DFT results

Formula; System; Theory; Remark; Result
a free-standing (110) film of 6 cation layers cut from tetragonal (P42/nmc) HfO2; indexed on a 3.6 × 3.6 × 5.2 Å cell, with 2 HF taken up on each face per 26 Å² cell; HSE06 on r2SCAN+rVV10 geometries; "not checked against measurements; it may have no barrier to the lower form; sensitive to the arrangement of H; only metastable"; magnitude of the difference between its faces' vacuum levels 0.00 eV
unsupported 6-cation-layer Hf0.5Zr0.5O2 (100) slab cleaved from the antipolar Pbca phase; hkl relative to a 10.0 Å × 5.2 Å × 5.1 Å cell, alternating Hf and Zr cation planes, each surface covered with 4 H2O per 27 Å² cell; PBEsol on r2SCAN+rVV10 geometries; "not checked against measurements; some molecules are loosely bound and turn easily; sensitive to the arrangement of H"; magnitude of the difference between its faces' vacuum levels 0.01 eV
a free-standing (-101) film of 8 cation layers cut from monoclinic (P21/c) ZrO2; with 1 HF taken up on each face per 35 Å² cell; LDA on r2SCAN+rVV10 geometries; "not checked against measurements; sensitive to the arrangement of H"; magnitude of the difference between its faces' vacuum levels 0.00 eV
a free-standing (001) film of 6 cation layers cut from anatase (I41/amd) TiO2; 2×2 cell, with 6 HF taken up on each face per 57 Å² cell; r2SCAN+rVV10; "not checked against measurements; some molecules are loosely bound and turn easily; sensitive to the arrangement of H"; "magnitude of the difference between its faces' vacuum levels 0.00 eV; change in ionisation energy from the bare film (from the bulk band edge, mean of both faces) 0.65 eV"